DFT results

At the mBEEF level, NbPdSi (P63/mmc) shows a density of states within about 0.2 eV of the Fermi level of 0.486 states/eV per atom. At the HSE level, Sc3CuZn3Si2 (P-62m) shows a density of states within about 0.2 eV of the Fermi level of 0.200 states/eV per atom. At the GGA-PBEsol level, HfNb3P2 (I4mm) shows a lowest optical phonon at the zone centre (negative if imaginary) of 106.4 cm⁻¹. According to PET-OMat-S (machine-learned potential), KInW2O8 (P-3m1) has a shear modulus (Hill average) of 17.30 GPa, a Young's modulus (Hill average) of 43.64 GPa, an elastic constant C11 of 81.74 GPa, an elastic constant C12 of 36.46 GPa, an elastic constant C13 of 12.64 GPa and an elastic constant C33 of 30.67 GPa. According to HSE12+SOC, Ti2Hf2CN3 (Imm2) has a computed band gap of 0.00 eV. At the HSE level, NbPd2 (Immm) shows a density of states within about 0.2 eV of the Fermi level of 0.488 states/eV per atom and a mean Fermi velocity of 6.756 10⁵ m/s. At the r²SCAN level, CaIn2SnO6 (R3) shows a volume of 13.0 Å³ per atom. According to GGA-PBEsol, AgCuAlTe3 (P1) (fixed AgMnAlTe3 cell) has a computed band gap of 0.00 eV. According to GGA-PBEsol, Ca2Pd (I4/mmm) has a formation energy of -0.46 eV per atom. At the MACE-MPA-0 (machine-learned potential) level, Na2Cu2ZrTe4 (C2/m) shows a lowest optical phonon at the zone centre (negative if imaginary) of 36.37 cm⁻¹. At the PBEsol+SOC level, NaNiO2 (P2_1/c) (+1.5% [100]/[010] shear strain) shows a net magnetic moment of 0.25 μB per atom. At the GFN1-xTB (tight binding) level, SnSi7 (Cm) ((001) plane strained biaxially by +1.6%, remaining dimensions unchanged) shows a computed band gap of 0.26 eV.